HSE predicts that Li on Ga's site in wurtzite GaN in P63mc (neutral, 2 unpaired electrons) (remark: from a small supercell, whose images affect the defect strongly; rough, as its distortion may be an artifact of one k-point) has a nearest-neighbor Li–N distance of 1.92 Å, a Li–N stretching force constant for the nearest N atom of 3.8 eV/Å², a d(Li–N) for the 2nd closest N atom of 1.94 Å, a bond-stretching force constant between lithium and its 2nd closest nitrogen atom of 3.0 eV/Å², a Li–N distance (3rd nearest N atom) of 2.21 Å and a Li–N stretching force constant for the 3rd nearest N atom of 0.3 eV/Å².